Calculated properties

monoclinic NaBiHf$_{2}$O$_{6}$ in C2/m, no. 12, neutral Na antisite on the Hf site (Na$_{\mathrm{Hf}}$), supercell size: 30 atoms by optPBE-vdW (remark: doubtful) -> net spin moment of the cell 0.333 μB, largest spin moment on one atom 0.057 μB